Computed values

At the r²SCAN level, an O atom (bonded to 2 Ga and 1 Zn; 3.02 Å from the defect) at an O vacancy (charge 0; the missing O was bonded to 2 In and 1 Ga; nearest metals Ga at 1.6 Å, In at 1.8 Å, In at 2.4 Å, Ga at 3.4 Å and In at 3.6 Å) in low-density amorphous structure of InGaZnO4 at 4.75 grams per cubic centimetre (remark: not checked against measurements; a learned potential made the glass; with the core hole its sign may differ) shows a ΔEB(O 1s, initial state) with respect to the pristine-film O average of 0.10 eV and an O 1s binding energy shift in the initial-state approximation, relative to the same atom without the defect of -0.07 eV.

According to r²SCAN, an O atom (of a hydroxyl; neighbours Ga at 1.86 Å (which has 4 O), Ga at 1.92 Å (6 O); H at 0.996 Å; 1.0 Å from the defect) at interstitial H (charge +1; as a hydroxyl; nearest metals Ga at 2.3 Å, Ga at 2.4 Å, Ga at 2.6 Å, Zn at 2.7 Å and In at 2.7 Å) in amorphous In-Ga-Zn-O (In:Ga:Zn = 2:2:1) (remark: not checked against measurements; a learned potential made the glass; without the cell's charged background, about 0.2 eV higher per unit of positive charge; with the core hole its sign may differ) has a ΔEB(O 1s, initial state) with respect to the pristine-film O average of 0.83 eV and an O 1s binding energy shift in the initial-state approximation, relative to the same atom without the defect of 0.69 eV.

According to r²SCAN, an O atom (bonded to 3 In and 1 Ga; 3.16 Å from the defect) at an O vacancy holding one H (charge -1; as H on metal; the missing O was bonded to 3 In and 1 Ga; nearest metals Ga at 1.6 Å, In at 2.2 Å, In at 2.4 Å, In at 2.5 Å and Ga at 3.4 Å) in amorphous In-Ga-Zn oxide (In:Ga:Zn = 2:1:2) (remark: not checked against measurements; a learned potential made the glass; it may ionize in a larger cell; metals trap two of the electrons, and in HSE06 such forms are almost never as stable as charge +1; includes a lasting rearrangement of the glass; without the cell's charged background, about 0.2 eV higher per unit of positive charge; with the core hole its sign may differ) has a ΔEB(O 1s, initial state) with respect to the pristine-film O average of 0.23 eV and an O 1s binding energy shift in the initial-state approximation, relative to the same atom without the defect of -0.04 eV.

At the r²SCAN level, an O atom (bonded to 1 In and 4 Zn; to 1 In and 3 Zn without the defect; 2.76 Å from the defect) at an O vacancy holding two H (charge +2; as one H on metal and a hydroxyl; the missing O was bonded to 1 In and 3 Zn; nearest metals Zn at 1.9 Å, Zn at 2.0 Å, Zn at 2.4 Å, In at 2.6 Å and Ga at 3.1 Å) in amorphous In-Ga-Zn-O (In:Ga:Zn = 1:1:4) (remark: not checked against measurements; a learned potential made the glass; without the cell's charged background, about 0.2 eV higher per unit of positive charge; with the core hole its sign may differ) shows a ΔEB(O 1s, initial state) with respect to the pristine-film O average of -0.29 eV and an O 1s binding energy shift in the initial-state approximation, relative to the same atom without the defect of 0.00 eV.